Q: What does PBE0-D3(BJ)//ωB97X-D3(BJ) give for the gas-phase dissociative ionization e⁻ + C6H5Br → C6H4Br (SMILES Brc1[c]cccc1) + H⁺ + 2 e⁻ (parent molecule: bromobenzene)?
A: The thermochemical reaction threshold ΔE(0 K) is 18.35 eV.

Task: estimate the CCSD(T)//ωB97X-D3(BJ) result for the Rh(CO)3 + H⁻ channel of DEA to gaseous RhH(CO)3 (remark: not checked against measurements).
Answer: thermochemical reaction threshold ΔE(0 K) 2.36 eV